Calculated properties

an adlayer of CO on Si-terminated CoSi2(111), 1.12 nm² cell | rev-vdW-DF2 (remark: not checked against measurements; the surface itself rearranges; at best metastable in rev-vdW-DF2; a forced packing, past saturation) | mean adsorption energy per adsorbate at 14.3 per nm² (negative values mean binding): -0.49 eV
an adlayer of CO on Sc/Si-terminated ScSi(010) (axes c < a < b), 1.16 nm² cell | RPBE//rev-vdW-DF2 (remark: not checked against measurements; the surface itself rearranges; at best metastable in rev-vdW-DF2; the program warned about an electronic state; may be far too high, as forms that rebuild the surface were set aside) | mean adsorption energy per adsorbate at 14.6 per nm² (negative values mean binding): -0.22 eV
CH₃ adlayer on the Si-terminated C49-TiSi₂(021) surface (a < c < b), slab cell with a surface area of 1.36 nm² | r2SCAN+rVV10//rev-vdW-DF2 (remark: not checked against measurements; the surface itself rearranges; at best metastable in rev-vdW-DF2; may be far too high, as forms that rebuild the surface were set aside) | mean adsorption energy per adsorbate at 9.6 per nm² (negative values mean binding): -2.09 eV | mean adsorption energy per adsorbate at 11.1 per nm² (negative values mean binding): -1.88 eV | mean adsorption energy per adsorbate at 11.8 per nm² (negative values mean binding): -1.65 eV
adsorbed CO on the Al/Rh-terminated (110) surface of RhAl, slab cell with a surface area of 1.01 nm² | r2SCAN+rVV10//rev-vdW-DF2 (remark: not checked against measurements; a forced packing, past saturation) | mean adsorption energy per adsorbate at 12.9 per nm² (negative values mean binding): -1.13 eV | mean adsorption energy per adsorbate at 13.8 per nm² (negative values mean binding): -0.99 eV | mean adsorption energy per adsorbate at 15.8 per nm² (negative values mean binding): -0.77 eV
PhEt-covered molybdenum (111) surface, 1.2 nm² cell, PhEt: ethylbenzene | RPBE//rev-vdW-DF2 (remark: not checked against measurements) | mean adsorption energy per adsorbate at 0.8 per nm² (negative values mean binding): -0.23 eV | mean adsorption energy per adsorbate at 1.7 per nm² (negative values mean binding): 0.05 eV | mean adsorption energy per adsorbate at 2.5 per nm² (negative values mean binding): 0.17 eV | mean adsorption energy per adsorbate at 3.3 per nm² (negative values mean binding): 0.60 eV
adlayer of cod on Al-terminated θ-CuAl2(001), 1.83 nm² cell, cod: 1,5-cyclooctadiene | rev-vdW-DF2 (remark: not checked against measurements; the surface itself rearranges; a forced packing, past saturation) | mean adsorption energy per adsorbate at 3.8 per nm² (negative values mean binding): -0.67 eV
PF₃* adlayer on β-Mo₂N(001) (Mo/N termination), slab cell with a surface area of 1.08 nm² | rev-vdW-DF2 (remark: not checked against measurements) | mean adsorption energy per adsorbate at 5.6 per nm² (negative values mean binding): -1.34 eV
CO on Co(0001), slab cell with a surface area of 0.85 nm² | r2SCAN+rVV10//rev-vdW-DF2 (remark: not checked against measurements) | mean adsorption energy per adsorbate at 1.2 per nm² (negative values mean binding): -1.69 eV
an adlayer of NO on Ru(10-11), 0.93 nm² cell | r2SCAN+rVV10//rev-vdW-DF2 | mean adsorption energy per adsorbate at 1.1 per nm² (negative values mean binding): -3.19 eV | mean adsorption energy per adsorbate at 3.2 per nm² (negative values mean binding): -3.20 eV | mean adsorption energy per adsorbate at 4.3 per nm² (negative values mean binding): -3.14 eV | mean adsorption energy per adsorbate at 7.6 per nm² (negative values mean binding): -2.91 eV | mean adsorption energy per adsorbate at 8.6 per nm² (negative values mean binding): -2.92 eV | mean adsorption energy per adsorbate at 9.7 per nm² (negative values mean binding): -2.88 eV
adlayer of AlCl on the Al termination of RuAl(100), slab cell with a surface area of 1.07 nm² | r2SCAN+rVV10//rev-vdW-DF2 (remark: not checked against measurements) | mean adsorption energy per adsorbate at 0.9 per nm² (negative values mean binding): -1.57 eV | mean adsorption energy per adsorbate at 3.7 per nm² (negative values mean binding): -2.57 eV | mean adsorption energy per adsorbate at 4.7 per nm² (negative values mean binding): -2.59 eV | mean adsorption energy per adsorbate at 5.6 per nm² (negative values mean binding): -2.49 eV | mean adsorption energy per adsorbate at 6.5 per nm² (negative values mean binding): -2.46 eV | mean adsorption energy per adsorbate at 8.4 per nm² (negative values mean binding): -2.25 eV
an adlayer of AlCl on W(110), 1.14 nm² cell | rev-vdW-DF2 (remark: not checked against measurements; lies above a mixture of thinner and denser layers in rev-vdW-DF2) | mean adsorption energy per adsorbate at 3.5 per nm² (negative values mean binding): -2.99 eV | mean adsorption energy per adsorbate at 5.3 per nm² (negative values mean binding): -3.03 eV | mean adsorption energy per adsorbate at 11.4 per nm² (negative values mean binding): -2.74 eV
adsorbed PF₃ on the Al/Co-terminated (110) surface of CoAl, slab cell with a surface area of 0.91 nm² | r2SCAN+rVV10//rev-vdW-DF2 (remark: not checked against measurements; the slab's lower magnetic state isn't used) | mean adsorption energy per adsorbate at 1.1 per nm² (negative values mean binding): -2.37 eV | mean adsorption energy per adsorbate at 2.2 per nm² (negative values mean binding): -2.40 eV | mean adsorption energy per adsorbate at 3.3 per nm² (negative values mean binding): -2.39 eV | mean adsorption energy per adsorbate at 4.4 per nm² (negative values mean binding): -2.39 eV
adsorbed PF₃ on the Al/Ni-terminated (110) surface of NiAl, slab cell with a surface area of 0.94 nm² | rev-vdW-DF2 (remark: not checked against measurements; the surface itself rearranges; a forced packing, past saturation) | mean adsorption energy per adsorbate at 6.4 per nm² (negative values mean binding): -0.45 eV
PF₃ on Ir(111), slab cell with a surface area of 1.03 nm² | r2SCAN+rVV10//rev-vdW-DF2 (remark: at best metastable in rev-vdW-DF2; a forced packing, past saturation) | mean adsorption energy per adsorbate at 7.8 per nm² (negative values mean binding): -0.77 eV
PF₃* on Si-terminated IrSi(011) (axis setting b < a < c), slab cell with a surface area of 1.57 nm² | RPBE//rev-vdW-DF2 (remark: not checked against measurements; the surface itself rearranges; at best metastable in rev-vdW-DF2; a forced packing, past saturation) | mean adsorption energy per adsorbate at 6.4 per nm² (negative values mean binding): 0.30 eV
adlayer of AlCl on the Al termination of Al₃Ta(110), slab cell with a surface area of 1.4 nm² | r2SCAN+rVV10//rev-vdW-DF2 (remark: not checked against measurements) | mean adsorption energy per adsorbate at 4.3 per nm² (negative values mean binding): -2.36 eV | mean adsorption energy per adsorbate at 5.7 per nm² (negative values mean binding): -2.37 eV | mean adsorption energy per adsorbate at 8.6 per nm² (negative values mean binding): -2.35 eV | mean adsorption energy per adsorbate at 10.0 per nm² (negative values mean binding): -2.22 eV | mean adsorption energy per adsorbate at 12.9 per nm² (negative values mean binding): -1.81 eV
P(CH₃)₃ on Cu(111), slab cell with a surface area of 0.9 nm² | optB88-vdW//rev-vdW-DF2 | mean adsorption energy per adsorbate at 1.1 per nm² (negative values mean binding): -1.51 eV | mean adsorption energy per adsorbate at 2.2 per nm² (negative values mean binding): -1.39 eV | mean adsorption energy per adsorbate at 3.3 per nm² (negative values mean binding): -1.17 eV
adlayer of N(CH₃)₃ on the Al termination of Al₃Ti(110), slab cell with a surface area of 1.4 nm² | rev-vdW-DF2 (remark: not checked against measurements) | mean adsorption energy per adsorbate at 0.7 per nm² (negative values mean binding): -1.04 eV | mean adsorption energy per adsorbate at 1.4 per nm² (negative values mean binding): -0.99 eV | mean adsorption energy per adsorbate at 2.1 per nm² (negative values mean binding): -0.93 eV
adsorbed CH₃ on the Al/Ir-terminated (110) surface of IrAl, slab cell with a surface area of 1.02 nm² | optB88-vdW//rev-vdW-DF2 (remark: not checked against measurements) | mean adsorption energy per adsorbate at 1.0 per nm² (negative values mean binding): -1.99 eV | mean adsorption energy per adsorbate at 3.9 per nm² (negative values mean binding): -2.03 eV | mean adsorption energy per adsorbate at 5.9 per nm² (negative values mean binding): -2.03 eV | mean adsorption energy per adsorbate at 6.8 per nm² (negative values mean binding): -2.02 eV | mean adsorption energy per adsorbate at 7.8 per nm² (negative values mean binding): -2.00 eV | mean adsorption energy per adsorbate at 8.8 per nm² (negative values mean binding): -1.87 eV
an adlayer of NH3 on Ru/Si-terminated CsCl-type RuSi(110), 0.97 nm² cell | optB88-vdW//rev-vdW-DF2 (remark: not checked against measurements; at best metastable in rev-vdW-DF2) | mean adsorption energy per adsorbate at 7.2 per nm² (negative values mean binding): -0.48 eV
CH₃ adlayer/HfSi(210) (Si-terminated, b < c < a), slab cell with a surface area of 1.07 nm² | optB88-vdW//rev-vdW-DF2 (remark: not checked against measurements; the surface itself rearranges; at best metastable in rev-vdW-DF2; a forced packing, past saturation) | mean adsorption energy per adsorbate at 12.2 per nm² (negative values mean binding): -1.42 eV
adlayer of NH₃ on the Si termination of Mo₅Si₃(110), slab cell with a surface area of 1.01 nm² | r2SCAN+rVV10//rev-vdW-DF2 (remark: not checked against measurements) | mean adsorption energy per adsorbate at 1.0 per nm² (negative values mean binding): -1.01 eV | mean adsorption energy per adsorbate at 2.0 per nm² (negative values mean binding): -0.95 eV | mean adsorption energy per adsorbate at 3.0 per nm² (negative values mean binding): -0.89 eV | mean adsorption energy per adsorbate at 4.0 per nm² (negative values mean binding): -0.68 eV | mean adsorption energy per adsorbate at 5.0 per nm² (negative values mean binding): -0.51 eV
PF₃* on Si-terminated PtSi(011) (axis setting b < a < c), slab cell with a surface area of 1.58 nm² | rev-vdW-DF2 (remark: not checked against measurements) | mean adsorption energy per adsorbate at 0.6 per nm² (negative values mean binding): -0.45 eV | mean adsorption energy per adsorbate at 5.1 per nm² (negative values mean binding): -0.55 eV
PF₃ on Rh(211), slab cell with a surface area of 1.07 nm² | RPBE//rev-vdW-DF2 (remark: a forced packing, past saturation) | mean adsorption energy per adsorbate at 7.5 per nm² (negative values mean binding): 0.02 eV